Calculated properties

formula	system	theory	remark	result
Y_Hf defect in an a-HfO2/a-SiO2 stack between TiN(001) electrodes with 1.7 surplus O/nm²	distance 2.6 Å to the electrode's outermost atomic plane, interface 1 with amorphous HfO2, bonds to 1 N + 6 O, 8.6×10¹³ cm⁻²	DFT (PBEsol)	one site in one model; includes a wider rearrangement of the stack; not checked against measurements	formation energy at the electrode Fermi level, referenced to hcp Y and hcp Hf -0.29 eV
La replacing Hf in the Mo(110)/m-HfO2(010)/Mo(110) MIM stack	in monoclinic HfO2, 5.4 Å from the outermost electrode layer at interface 1, site with 7 O nearest neighbours, areal density 9.4×10¹³ cm⁻²	LAK	one site in one model; not checked against measurements	defect formation energy at the Fermi energy of the electrode relative to double-hcp lanthanum and hcp hafnium 1.37 eV